Computed values

Formula	Symmetry	Functional	Enthalpy of formation [eV/atom]
CuS2	R-3m	r2SCAN meta-GGA	-0.15
rhombohedral Ba3Ca2Au2Te2	R-3m	r2SCAN+rVV10	-1.23
rutile TaO2	P42/mnm	r2SCAN meta-GGA	-2.81
orthorhombic BaAg2Cu2S3	Cmcm	r2SCAN meta-GGA	-0.75
rhombohedral Be2B3	R-3m	r2SCAN+rVV10	-0.02
Th5Si4Te3	R3m	r2SCAN meta-GGA	-1.03
orthorhombic CaZr2TiN4	Cmmm	r2SCAN meta-GGA	-1.82
rhombohedral Y3H2S2	R-3m	r2SCAN meta-GGA	-1.66
orthorhombic Ac2TiGe2O9	I222	r2SCAN meta-GGA	-2.85
CaIn2Te	P4/mmm	DFT (PBEsol)	-0.74
rhombohedral In3AsSe3	R3m	HSE06+D3	-0.49
monoclinic germanium(II) chloride	P21/c	rev-vdW-DF2	-0.92
rhombohedral TaMoSe4	R3m	r2SCAN+rVV10	-0.83
orthorhombic Be7TaO9F	P2221	r2SCAN meta-GGA	-3.02
tetragonal Re2AlSi2	I4/mmm	DFT (PBE)	-0.37
tetragonal MgHgIn	I4mm	r2SCAN meta-GGA	-0.07
monoclinic Rb2TeS4	C2/m	r2SCAN+rVV10	-0.76
cubic SrY3Pd4	Im-3m	DFT (PBEsol)	-0.74
Th3IrAl3Si2	P-62m	r2SCAN meta-GGA	-0.74
monoclinic LiInCl4	P2/c	r2SCAN+rVV10	-1.66
tetragonal CsTlTe2	I-4m2	r2SCAN+rVV10	-0.65
cubic ScIrC	P213	r2SCAN meta-GGA	-0.55
rhombohedral TlLuS2	R-3m	r2SCAN meta-GGA	-1.68
sulvanite-type copper tantalum telluride	-	r2SCAN+rVV10	-0.29
hexagonal HfAuZn	P63/mmc	r2SCAN meta-GGA	-0.41
RaSrHg	I4mm	r2SCAN meta-GGA	-0.37
CsAg	Pm-3m	r2SCAN meta-GGA	0.11
monoclinic CsSbO2	C2/c	r2SCAN meta-GGA	-1.64
LiCa2AsO	Ima2	r2SCAN meta-GGA	-1.89
tetragonal Li3Pd4Pb	P4/mmm	DFT (PBEsol)	-0.41
ZnInCl3	R3m	r2SCAN meta-GGA	-1.16
YThP2	P4/nmm	r2SCAN meta-GGA	-1.81